Simulation summary

a-HfO<sub>2</sub> (6.7 OH/nm²), reaction O-H* + Hf(NMe2)4 → O-Hf(NMe2)3* + HNMe2 (Hf(NMe2)4 = tetrakis(dimethylamido)hafnium) at a full inhibitor layer of 1-hexyne (bound by BuCCH + OH* → C6H9* + H2O; 5.0 per nm²), less one molecule per cell,, 1.19 nm² cell by rev-vdW-DF2//r2SCAN+rVV10 (remark: not checked against measurements; a surface atom is drawn up, over an unknown barrier; one patch of a glass that a learned potential made) => reaction energy (from the separated reactants to the adsorbed products) 0.15 eV